First-principles data

Q: What does r2SCAN+U+rVV10 give for O6SnTi2 (space group P42/mnm)?
A: The ΔH_f is -2.84 eV per atom.

Task: estimate the r2SCAN+rVV10 result for Mn2S3V (space group Cm).
Answer: atomic volume 19.0 Å³/atom

Task: estimate the DFT (r2SCAN) result for GeIrMn6 (space group Fm-3m).
Answer: volumetric mass density 8.71 g/cm³, energy above the lowest-energy combination of other phases 49 meV/atom, cohesive energy per atom 4.01 eV per atom and electronic density of states at the Fermi level N(E_F) 0.79 per eV per atom

Task: estimate the DFT (r2SCAN) result for MnRu3Si6 (space group P-4c2).
Answer: volumetric mass density 6.46 g/cm³, energy above the lowest-energy combination of other phases 105 meV/atom and cohesive energy per atom 5.46 eV per atom

Q: What does DFT (r2SCAN) give for GeRuTi4 (space group P1)?
A: The atomic volume is 16.0 Å³/atom.

Q: What does DFT (r2SCAN) give for Mn3Sb8 (space group C2/c)?
A: The bulk modulus B_0 is 52 GPa.

Q: What does DFT (r2SCAN) give for O5RuZn3 (space group Pmn21)?
A: The largest local moment is 1.03 Bohr magnetons, the saturation magnetisation μ_0M_s is 0.00 T, the abs(P(E_F)) is 0.00 % and the energy of the lowest non-ferromagnetic order relative to the ferromagnetic state is -68 meV per magnetic atom.

Q: What does DFT (r2SCAN) give for FeIrV2 (space group Ama2)?
A: The magnetic moment is 0.38 μB per atom.

Task: estimate the DFT (r2SCAN) result for H3NiTa2 (space group Pna21).
Answer: volumetric mass density 13.34 g/cm³, energy above the lowest-energy combination of other phases 21 meV/atom, cohesive energy per atom 4.79 eV per atom and electronic density of states at the Fermi level N(E_F) 0.39 per eV per atom

Q: What does r2SCAN+U+rVV10 give for ilmenite-type CuO3V (space group R-3)?
A: The magnetic moment is 0.00 μB per atom.

Task: estimate the DFT (r2SCAN) result for SiAs2Se5 (space group P21/c).
Answer: atomic volume 28.6 Å³/atom

Task: estimate the DFT (r2SCAN) result for GaSn5Sr (space group Cmc21).
Answer: atomic volume 31.1 Å³/atom

Q: What does r2SCAN+rVV10 give for As2Li2Mg (space group R-3m)?
A: The volumetric mass density is 3.62 g/cm³, the cohesive energy per atom is 2.89 eV per atom and the electronic density of states at the Fermi level N(E_F) is 0.014 per eV per atom.

Task: estimate the DFT (r2SCAN) result for CMnMo (space group Pmn21).
Answer: ΔH_f -0.07 eV per atom

Q: What does r2SCAN+U give for AlBe3CrO8V (space group P21/m)?
A: The bulk modulus B_0 is 221 GPa.

Q: What does r2SCAN+U give for Fe2O5SiSr (space group P21/c)?
A: The atomic volume is 13.7 Å³/atom.

Task: estimate the DFT (r2SCAN) result for As4Ba2Fe3Pd (space group Ibam).
Answer: volumetric mass density 6.50 g/cm³, energy above the lowest-energy combination of other phases 0 meV/atom, cohesive energy per atom 4.09 eV per atom and electronic density of states at the Fermi level N(E_F) 0.39 per eV per atom

Q: What does r2SCAN+rVV10 give for Cu2FNO4 (space group Fdd2)?
A: The ΔH_f is -0.69 eV per atom.

Q: What does r2SCAN+rVV10 give for CoSiTe4 (space group P21)?
A: The volumetric mass density is 6.26 g/cm³, the energy above the lowest-energy combination of other phases is 64 meV/atom, the cohesive energy per atom is 3.41 eV per atom and the electronic density of states at the Fermi level N(E_F) is 0.13 per eV per atom.

Task: estimate the hybrid DFT (HSE06) result for BaRu2O6 (space group P-31m).
Answer: atomic volume 14.8 Å³/atom

Task: estimate the DFT (r2SCAN) result for B2Co9Ge4 (space group I-42m).
Answer: volumetric mass density 8.73 g/cm³, energy above the lowest-energy combination of other phases 25 meV/atom, cohesive energy per atom 4.80 eV per atom and electronic density of states at the Fermi level N(E_F) 0.40 per eV per atom

Task: estimate the DFT (r2SCAN) result for N3Nb2Ni (space group P63/mcm).
Answer: bulk modulus B_0 296 GPa

Task: estimate the r2SCAN+rVV10 result for Zn3O2Te (space group Pm).
Answer: magnetic moment 0.00 μB per atom

Q: What does DFT (r2SCAN) give for O3Rh4 (space group P42/nmc)?
A: The ΔH_f is -0.43 eV per atom.